{"formula": "Si(111) covered by 1 ML H (one per top Si atom)", "case": "etch step (*Si)3SiH + HF(g) → (*Si)3SiF + H2(g) (HF replacing H), 1.15 nm² cell", "xc": "ωB97M-V//r2SCAN+rVV10", "remark": "r2SCAN+rVV10 missed its lab check on barriers", "activation barrier (from the adsorbed state) [eV]": 1.50, "transition-state energy (relative to the separated reactants) [eV]": 1.38, "reverse barrier (from the adsorbed products) [eV]": 2.37}
{"formula": "CaF2-type Ga2Pt", "xc": "r2SCAN + Boltzmann transport", "remark": "this method missed its lab check", "electron mean free path at 295 K, as ρλ over the phonon-limited resistivity [nm]": 7.60, "current-weighted electron mean free path at 295 K [nm]": 8.15}
{"formula": "bcc W Σ25(534)[11-2] symmetrical tilt grain boundary", "xc": "GGA-PBEsol", "remark": "the same calculation in r2SCAN missed its lab check", "grain boundary energy [J/m²]": 2.437}
{"formula": "wurtzite InN", "sg": "P63mc", "case": "O on N's site, charge +1, no free-carrier scattering, 1e20 defects/cm³, 300 K, relaxation-time approximation", "xc": "r2SCAN + T-matrix and Boltzmann transport", "remark": "this method missed its lab check on dopants that give free carriers; the defect's scattering is probably a little low", "phonon frequency (below which 50% of the heat is carried) [THz]": 2.2, "phonon mean free path (below which 50% of the heat is carried) [nm]": 240}
{"formula": "surface step cyclo[C(CH2CH3)(SiI)CHCHCHCH]* → cyclo[C(CH2CH3)(Si)CHCHCHCH]* + I* on the Ru/Si-terminated CsCl-type RuSi(110) surface", "xc": "harmonic transition-state theory on rev-vdW-DF2", "remark": "this method missed its lab check on barriers; close to its periodic image, so may depend on the cell's size; DFT didn't follow the whole path", "log10 of the forward rate constant in s⁻¹ (200 °C)": 10.6, "log10 of the forward rate constant in s⁻¹ (300 °C)": 10.9, "log10 of the forward rate constant in s⁻¹ (400 °C)": 11.1, "log10 of the backward rate constant in s⁻¹ (300 °C, per site at unit coverages)": 9.4}
{"formula": "H-covered Ge(001)-2×1", "case": "neutral Si atom on Ge's site, 1.28 nm² cell", "xc": "r2SCAN+rVV10", "mean length of the Si atom's bonds to the host (in the top atomic layer) [Å]": 2.42, "mean length of the Si atom's bonds to the host (in the second atomic layer) [Å]": 2.41, "mean length of the Si atom's bonds to the host (in the third atomic layer (between the dimer rows)) [Å]": 2.43, "mean length of the Si atom's bonds to the host (in the third atomic layer (under a dimer row)) [Å]": 2.39, "mean length of the Si atom's bonds to the host (in the fourth atomic layer (between the dimer rows)) [Å]": 2.43, "mean length of the Si atom's bonds to the host (in the fourth atomic layer (under a dimer row)) [Å]": 2.38}
{"formula": "adsorbed Ru(CH3C(CH)C(CH2)CH3)(CO)3 on the (10-11) surface of ruthenium", "xc": "rev-vdW-DF2", "remark": "this method missed its lab check; some starts fell apart, so it may be short-lived", "formation energy (against Ru(s), CH4(g), H2O(g) and H2(g)) [eV]": 6.91}
{"formula": "interstitial carbon at the asymmetric 48.9° Σ51 boundary (1 -4 0)/(-10 -2 7) in body-centred cubic molybdenum", "case": "site ranked 104 of 123 from the most stable by a learned potential, 0.81 solute atoms per nm²", "xc": "PBEsol + Landauer transport", "remark": "the same calculation in r2SCAN missed its lab check on pure metals' clean boundaries", "specific resistance added to the clean boundary's [fΩ m²]": -0.007, "specific resistance [fΩ m²]": 0.975, "mean electron reflection probability (incident from the (1 -4 0) grain) [%]": 56.1, "mean electron reflection probability (incident from the (-10 -2 7) grain) [%]": 53.9, "Landauer conductance per area [×10¹⁵ S/m²]": 0.5638}
{"formula": "substitutional chlorine impurity (Cl_O) in low-density (5.53 g cm⁻³) amorphous InGaZnO4", "case": "mean over sites, Fermi level at the conduction band minimum, against ½Cl2 and ½O2", "xc": "r²SCAN", "remark": "a learned potential made the glass; not checked against measurements; some of its traps are shallow in r2SCAN, and may ionise in a larger cell", "formation energy (charge -1) [eV]": 2.36}
{"formula": "SiI3CH3 adsorbed on the Cu (111) facet", "xc": "detailed balance with unit sticking on r2SCAN+rVV10//rev-vdW-DF2", "remark": "the same calculation in rev-vdW-DF2 missed its lab check on binding energies", "log10 of the desorption rate constant in s⁻¹ (200 °C)": 5.3, "log10 of the desorption rate constant in s⁻¹ (300 °C)": 7.2, "log10 of the desorption rate constant in s⁻¹ (400 °C)": 8.5}
{"formula": "elementary step SiHCl3* → SiCl3* + H* on the Si termination of tetragonal MoSi2(112) at 12.1 nm⁻² O precoverage", "case": "1.24 nm² cell", "xc": "optB88-vdW//rev-vdW-DF2", "remark": "the same calculation in rev-vdW-DF2 missed its lab check on clean surfaces' barriers; the surface itself rearranges; the layer has a lower arrangement that the search missed; may include a further rebuilding of the surface; only an estimate, as no saddle converged", "activation barrier from the adsorbed reactant [eV]": 0.95}
{"formula": "reactant complex of the gas-phase protolysis WH2Cp2 + CH3OH → WH(CH3O)Cp2 + H2", "case": "singlet", "xc": "ωB97M-V//ωB97X-D3(BJ)", "remark": "not checked against measurements", "enthalpy at 298 K relative to the separated reactants [kJ/mol]": -30.1}
{"formula": "multilayer WS2 (layers: 5, stacking: AbA CaC AcA CaC AbA)", "case": "sites lettered from the bottom, anions in capitals", "xc": "rev-vdW-DF2", "remark": "not checked against measurements", "mean electrostatic potential at layer 2's atoms minus layer 1's (from the bottom) [mV]": 68.3, "mean electrostatic potential at layer 3's atoms minus layer 2's (from the bottom) [mV]": 0.0, "mean electrostatic potential at layer 4's atoms minus layer 3's (from the bottom) [mV]": 0.0, "mean electrostatic potential at layer 5's atoms minus layer 4's (from the bottom) [mV]": -68.3}
{"formula": "aqueous Si-O scission with HF2⁻ as the etching species (Si(OH)3-OSiH3 cluster for SiO2)", "case": "2 further explicit waters, etchant at 1 mol/L, associative path", "xc": "PBE0-D3(BJ)/SMD//B3LYP-D4", "remark": "this method missed its lab check", "Gibbs energy barrier at 25 °C (largest rise from the reactants or any minimum reached first) [kJ/mol]": 49.4, "log10 of the Eyring rate per bond in s⁻¹ (25 °C, 1 mol/L of etchant)": 4.1}
{"formula": "a-Al2O3 with a surface OH coverage of 7.2 per nm²", "case": "reaction O-H* + InMe3 → O-InMe2* + CH4 (InMe3 = trimethylindium), 1.11 nm² cell", "xc": "ωB97M-V//r2SCAN+rVV10", "remark": "r2SCAN+rVV10 missed its lab check on barriers; one patch of a glass that a learned potential made; the slab has a lower form", "transition-state energy (relative to the separated reactants) [eV]": -0.77}
{"formula": "8-formula-unit anatase TiO2 cell containing 1 substitutional Mg_Ti and 2 interstitial H_i", "case": "lowest arrangement found, stress-free", "xc": "LDA", "remark": "the same calculation in r2SCAN+rVV10 missed its lab check; these methods wrongly put other TiO2 phases below rutile", "energy relative to the rutile phase [meV per formula unit]": -4.4}
{"formula": "ZnO (wurtzite), Ca content 8.33% of cation sites", "case": "(0001) film at 0% biaxial strain, one quasi-random Zn44Ca4O48 cell", "xc": "LDA", "remark": "not checked against measurements", "longitudinal sound speed along c at open circuit [km/s]": 6.31}
{"formula": "substitutional N at the O site in a-InGaZnO with In:Ga:Zn = 2:1:3", "case": "at an O site originally bonded to Ga at 1.87 Å, Zn at 1.97 Å, Zn at 2.02 Å, Zn at 2.20 Å", "xc": "HSE06 (relaxed in HSE06)", "remark": "a learned potential made the glass; not checked against measurements, and a related check on crystals missed; one site in one model", "reaction energy of filling the O vacancy (negative if favourable) (from ½N2, charge 0 when empty and -1 when filled, Fermi level at the conduction band minimum) [eV]": 0.27, "reaction energy of filling the O vacancy (negative if favourable) (from ½N2, charge +2 when empty and -1 when filled, Fermi level at the conduction band minimum) [eV]": 1.08}
{"formula": "S_ad on the Se-terminated surface of free-standing monolayer WSSe (Janus 2H)", "xc": "rev-vdW-DF2", "remark": "the same atoms are lower as another defect; not checked against measurements", "formation energy when neutral (from α-S) [eV]": 1.44}
{"formula": "PF3 + F⁺ + 2e⁻ channel in the electron ionization of gas-phase PF4", "xc": "r2SCAN-D4//ωB97X-D3(BJ)", "remark": "not checked against measurements", "thermochemical threshold energy at 0 K [eV]": 20.24}
{"formula": "bimolecular gas-phase exchange Ti(CH3)Cl3 + Si2H6 → TiHCl3 + CH3SiH2SiH3", "xc": "ωB97X-D3(BJ)", "activation entropy at 298 K and 1 bar (from separated reactants, singlet path) [J/(mol K)]": -177.4, "zero-point contribution to the activation enthalpy (from separated reactants, singlet path) [kJ/mol]": 12.5}
{"formula": "cubic O3Sc2", "case": "Li interstitial migration, path: the lowest for long-range travel, charge +1", "xc": "GGA-PBEsol", "remark": "a rival form or path lies close; not checked against measurements", "migration volume (positive if pressure raises the barrier) [Å³]": 0.2, "slope of the migration barrier with tensile biaxial strain in the (001) plane (minimum over orientations) [meV/%]": -9, "slope of the migration barrier with tensile biaxial strain in the (001) plane (maximum over orientations) [meV/%]": 5, "slope of the migration barrier with tensile strain under uniaxial stress along [110] (minimum over orientations) [meV/%]": -36, "slope of the migration barrier with tensile strain under uniaxial stress along [110] (maximum over orientations) [meV/%]": 39}
{"formula": "B1 MgO", "case": "Sn-for-Mg substitution", "xc": "r2SCAN with HSE06 band edges", "remark": "an unsure finite-size correction; the host's gap may be too narrow", "transition level above valence band (+2/0) [eV]": 4.46, "transition level below conduction band (+2/0) [eV]": 2.08}
{"formula": "a-SiO2 with a surface OH coverage of 4.1 per nm²", "case": "bis(diethylamino)silane adsorbed on a full inhibitor layer of (dimethylamino)trimethylsilane (bound by SiMe3(NMe2) + H* → SiC3H9* + C2H7N; 2.8 per nm²), less one molecule per cell,, 1.45 nm² cell", "xc": "transition-state theory on ωB97M-V//r2SCAN+rVV10", "remark": "not checked against measurements; one patch of a glass that a learned potential made; the slab has a lower form; with estimated vibrations", "log10 of the rate constant of molecular desorption in s⁻¹ (150 °C)": 10.5, "log10 of the rate constant of molecular desorption in s⁻¹ (250 °C)": 12.1}
{"formula": "gas-phase reaction Al(CH3)ClI → AlCl + CH3I", "xc": "r2SCAN+rVV10//PBE0-D3(BJ)", "remark": "not checked against measurements", "reaction enthalpy at 298 K [kJ/mol]": 280.8}
{"formula": "a-Si3N4 with 4.3 NH2/nm² and 4.3 NH/nm²", "case": "reaction N-H* + Ru(EtCp)(dmpd) → N-Ru(EtCp)* + Hdmpd (Ru(EtCp)(dmpd) = (2,4-dimethylpentadienyl)(ethylcyclopentadienyl)ruthenium) at a full inhibitor layer of butanal (bound by butanal → C4H8O*; 0.9 per nm²), 1.16 nm² cell, gas at 10 Pa", "xc": "transition-state theory on rev-vdW-DF2//r2SCAN+rVV10", "remark": "not checked against measurements; its edge-sharing tetrahedra may be unusually reactive; one patch of a glass that a learned potential made; the slab has a lower form; with estimated vibrations", "Arrhenius activation energy of desorption of the gaseous product (250 °C) [eV]": 0.74, "log10 of the rate constant of desorption of the gaseous product in s⁻¹ (250 °C)": 12.9}
{"formula": "B-O5Ta2", "case": "vanadium-for-Ta substitution", "xc": "DD-RSH-CAM", "distance from the V atom to its nearest neighbour, O (charge -2) [Å]": 1.89, "displacement of the V atom from the lattice site (charge -2) [Å]": 0.10, "distance from the V atom to its nearest neighbour, O (charge -3) [Å]": 2.01, "displacement of the V atom from the lattice site (charge -3) [Å]": 0.12}
{"formula": "an O vacancy holding one H in amorphous In-Ga-Zn oxide (In:Ga:Zn = 2:3:1)", "case": "charge +1, with H bonded to Ga at 1.66 Å, In at 2.38 Å, and 2.56 Å from the nearest O", "xc": "r²SCAN", "remark": "a learned potential made the glass; this method's wavenumbers just missed their lab check", "highest harmonic wavenumber of H [cm-1]": 1501, "Bader charge of H [e]": -0.48}
{"formula": "COH* → OH* + C* on Ni/Si-terminated NiSi(111)", "xc": "harmonic transition-state theory on rev-vdW-DF2", "remark": "this method missed its lab check on barriers", "log10 of the forward rate constant in s⁻¹ (200 °C)": 9.3, "log10 of the forward rate constant in s⁻¹ (300 °C)": 9.8, "log10 of the forward rate constant in s⁻¹ (400 °C)": 10.2}
{"formula": "CH3I adsorbed on Al-terminated γ-TiAl(110)", "xc": "r2SCAN+rVV10//rev-vdW-DF2", "remark": "the same calculation in rev-vdW-DF2 missed its lab check; the slab's lower magnetic state isn't used", "adsorption energy (negative if bound) [eV]": -0.44, "formation energy (against CH4(g), HI(g) and H2(g)) [eV]": 0.29}
{"formula": "gas-phase dissociation AlMe2(NCO)⁺ → AlMe(NCO)⁺ + CH3", "xc": "ωB97M-V//ωB97X-D3(BJ)", "remark": "not checked against measurements", "dissociation energy at 0 K [eV]": 0.91}
{"formula": "CH3C(CH2)NH2 adsorbate on CoSi2(111), Si-terminated", "xc": "RPBE//rev-vdW-DF2", "remark": "the same calculation in rev-vdW-DF2 missed its lab check", "adsorption energy (negative if bound) [eV]": -0.36, "formation energy (against CH4(g), NH3(g) and H2(g)) [eV]": 3.28}